{"compound": "the gas-phase reaction GaMe2Et → GaHMe2 + C2H4", "method": "ωB97M-V//PBE0-D3(BJ)", "remark": "this method missed its lab check", "ΔH^‡(298 K), single step [kJ/mol]": 149.5, "Gibbs free energy of activation at 298 K and 1 bar (one step) [kJ/mol]": 158, "Gibbs free energy of activation at 500 K and 1 bar (one step) [kJ/mol]": 161, "Gibbs free energy of activation at 700 K and 1 bar (one step) [kJ/mol]": 164}
{"compound": "gas-phase reaction Bi(OiPr)3 + H2O → Bi(OH)(OiPr)2 + iPrOH", "method": "CCSD(T)//PBE0-D3(BJ)", "remark": "not checked against measurements; the barrier from the reactants' complex may be much higher", "ΔH^‡ at 298 K for one step, referenced to isolated reactants [kJ/mol]": 21.8}
{"compound": "vapor-phase conversion of RhCl(PF3)2 into RhH(CH3O)Cl(PF3)2 via CH3OH oxidative addition", "method": "ωB97M-V//ωB97X-D3(BJ)", "remark": "this method missed its lab check on activation energies", "ΔH‡(298 K) relative to separated reactants on the singlet surface [kJ/mol]": 72.4}
{"compound": "the gas-phase reaction NiI2 + SiH4 → NiHI + SiH3I", "method": "CCSD(T)//PBE0-D3(BJ)", "remark": "not checked against measurements; the saddle lies below the separated products; the program warned about an electronic state; a large T1 diagnostic; oxidative addition wasn't searched", "ΔH^‡ at 298 K for one step, referenced to isolated reactants [kJ/mol]": 63.4}
{"compound": "gas-phase reaction RuO4 + Si(CH3)(OSiH3)3 → RuO3(OSi(OSiH3)3)(CH3)", "system": "second reactant: a molecular model of a methyl; surface modeled: a low-k organosilicate", "method": "PBE0-D3(BJ)//ωB97X-D3(BJ)", "remark": "not checked against measurements; spin-contaminated", "ΔH‡(298 K) relative to separated reactants on the singlet surface [kJ/mol]": 226.4}
{"compound": "gas-phase reaction HfEt4 → HfHEt3 + C2H4", "method": "ωB97M-V//PBE0-D3(BJ)", "remark": "not checked against measurements; the saddle lies below the separated products", "ΔH^‡(298 K), single step [kJ/mol]": 105.3, "Gibbs free energy of activation at 298 K and 1 bar (one step) [kJ/mol]": 118, "Gibbs free energy of activation at 500 K and 1 bar (one step) [kJ/mol]": 123, "Gibbs free energy of activation at 700 K and 1 bar (one step) [kJ/mol]": 127}
{"compound": "the gas-phase abstraction Co(tmeda)Cl2 + H → Co(CH3N(CH3)CH2CHN(CH3)CH3)Cl2 + H2", "system": "tmeda: tetramethylethylenediamine", "method": "r2SCAN-D4//ωB97X-D3(BJ)", "remark": "the same calculation in ωB97M-V missed its lab check on activation energies; spin-contaminated; part of the path wasn't followed, so the barrier may be higher", "298 K activation enthalpy for the triplet channel measured from the separated-reactant asymptote [kJ/mol]": -15.3}
{"compound": "gas-phase reaction Hf(NMe2)4 + H2O → Hf(NMe2)3(OH) + HNMe2", "method": "CCSD(T)//PBE0-D3(BJ)", "remark": "not checked against measurements; the reactants first form a complex; the barrier from the reactants' complex may be much higher", "ΔH^‡ at 298 K for one step, referenced to isolated reactants [kJ/mol]": -26.6}